Computed values

Q: What does PET-OMAD-S (machine-learned potential) give for ZrHfSiGe (Pmm2)?
A: The heat of formation is -0.6 eV atom⁻¹.

Task: estimate the WC result for Y2ScInN4 (R3m) (remark: doubtful: it includes the strain energy of another functional's geometry).
Answer: heat of formation -1.6 eV atom⁻¹

Q: What does rev-vdW-DF2 give for GeSiP2 (R3m)?
A: The heat of formation is 0.0 eV atom⁻¹.

Task: estimate the MACE-MPA-0 (machine-learned potential) result for boron orthophosphate (P1).
Answer: heat of formation -2.4 eV atom⁻¹

Task: estimate the MS2 result for Zn4SeTe3 (P4mm) (remark: doubtful: it includes the strain energy of another functional's geometry).
Answer: heat of formation -0.3 eV atom⁻¹

Task: estimate the r2SCAN+D3(BJ) result for PbHgS2 (P3m1) (remark: doubtful).
Answer: heat of formation -0.3 eV atom⁻¹

Q: What does PBE+U give for AgCuVO3 (Pnna)?
A: The heat of formation is -1.4 eV atom⁻¹.

Task: estimate the GGA-PBEsol result for SrMgSe2 (P4/mmm).
Answer: heat of formation -1.5 eV atom⁻¹

Q: What does SevenNet-l3i5 (machine-learned potential) give for Cd2SSe (R3m) (R3m ordered phase, 25% dissimilar pairs)?
A: The heat of formation is -0.6 eV atom⁻¹.

Task: estimate the PBE+D3(BJ) result for Sb8Te9 (R-3m).
Answer: heat of formation -0.1 eV atom⁻¹

Task: estimate the rev-vdW-DF2 result for Re4Se3Te5 (Pm).
Answer: heat of formation 0.0 eV atom⁻¹

Task: estimate the WC result for BaInBi (P63/mmc).
Answer: heat of formation -0.6 eV atom⁻¹

Task: estimate the r2SCAN+D3(BJ) result for In2SeS (P-6m2) (remark: doubtful: it includes the strain energy of another functional's geometry).
Answer: heat of formation -0.7 eV atom⁻¹

Task: estimate the GGA-PBEsol result for Sn3GePb3 (Cm).
Answer: heat of formation 0.2 eV atom⁻¹

Task: estimate the vdW-DF2 result for Sr2TiHfO6 (I4/m) (remark: doubtful: it includes the strain energy of another functional's geometry).
Answer: heat of formation -3.6 eV atom⁻¹

Q: What does optB88-vdW give for InAl5P6 (Pmm2) (remark: doubtful: it includes the strain energy of another functional's geometry)?
A: The heat of formation is -0.7 eV atom⁻¹.

Task: estimate the GGA-PBE result for Dy2Mn4Ni13Si9 (Fmmm).
Answer: heat of formation -0.5 eV atom⁻¹

Q: What does LDA give for Heusler VCo2Sn (remark: doubtful: it includes the strain energy of another functional's geometry)?
A: The heat of formation is -0.1 eV atom⁻¹.

Task: estimate the SevenNet-0 (machine-learned potential) result for Ba2SnTiO6 (P4mm) (initial structure: P4mm).
Answer: heat of formation -2.7 eV atom⁻¹

Task: estimate the GGA-PBEsol result for In8P5As2Sb (R3m).
Answer: heat of formation -0.2 eV atom⁻¹

Task: estimate the MACE-MPA-0 (machine-learned potential) result for In2AsSb (P-4m2).
Answer: heat of formation -0.2 eV atom⁻¹

Q: What does GGA-PBE give for Zr4SiC (Imma)?
A: The heat of formation is -0.4 eV atom⁻¹.

Q: What does optB86b-vdW give for CoRh2 (Fm-3m) (remark: doubtful: it includes the strain energy of another functional's geometry)?
A: The heat of formation is 0.5 eV atom⁻¹.

Task: estimate the PBE+D3(BJ) result for La2S2Se (P-3m1).
Answer: heat of formation -1.7 eV atom⁻¹